The (010) surface plane of InScAl$_2$O$_6$ (P2$_1$/c) (film thickness 10.3 Å) was studied in PBE0, where its electron affinity equals 3.56 eV.

As measured, Sb2Se3 (Pnma) has an electron affinity of 4.15 eV. Within HSEsol, a two-dimensional crystal of Sb$_2$Se$_3$ (Pnma) (1-layer slab) is found to have an electron affinity of 4.30 eV.

The (110) surface plane of SrMgSe$_2$ (P4/mmm) (film thickness 5.9 Å) was studied in DFT-PBEsol, where its electron affinity equals 3.32 eV.

In the lab, InSb (zincblende, F-43m) shows an electron affinity of 4.59 eV (298 K). The (10-10) surface of wurtzite InSb (P63mc) (8.0 Å film) was studied in PW91, where its electron affinity equals 3.73 eV.

Within HSE06@PBE, a two-dimensional crystal of WSeTe (Pnma) (1-layer slab) is found to have an electron affinity of 3.10 eV.

Within HSE03, the (010) surface plane of thenardite (Na$_2$SO$_4$) (film thickness 9.8 Å) is found to have an electron affinity of 1.86 eV.

The (010) surface plane of wolframite InTaO$_4$ (P2/c) (film thickness 11.6 Å) was studied in HSE06@PBE, where its electron affinity equals 3.46 eV.

The (11$\bar{2}$0) surface plane of BiP (R3m) (film thickness 10.2 Å) was studied in SCAN, where its electron affinity equals 4.30 eV.

A slab cut parallel to the (001) plane of SiO$_2$ (around 9 angstroms thick, outermost oxygen swapped out for sulfur) was studied in SCAN, where its electron affinity equals 4.12 eV.

Experiment gives AlN (wurtzite, P63mc) an electron affinity of 1.9 eV (298 K). Within DFT-PBEsol, the (0001) surface plane of layered hexagonal AlN (film thickness 8.4 Å) is found to have an electron affinity of 2.04 eV.

A two-dimensional crystal of BN was studied in DFT-PBE, where its electron affinity equals 1.15 eV.

Within DFT-PBE, the (110) surface of WSiO4 (I41md) (8.7 Å film) is found to have an electron affinity of 4.37 eV.

The (110) surface plane of BaZnF$_4$ (Cmc2$_1$) (film thickness 12.1 Å) was studied in RPBE, where its electron affinity equals 0.61 eV.

Within hybrid DFT (HSE06), the (100) surface of GeSc2S4 (I-4m2) (7.8 Å film) is found to have an electron affinity of 3.58 eV.

Within DFT-PBE, the (11$\bar{2}$0) surface plane of CdZnTe$_2$ (P3m1) (film thickness 6.8 Å) is found to have an electron affinity of 3.59 eV.

Within PBE+D3, the (10-10) surface of 2H-SiC (P63mc) (13.4 Å film, hydrogen-capped) is found to have an electron affinity of 2.20 eV.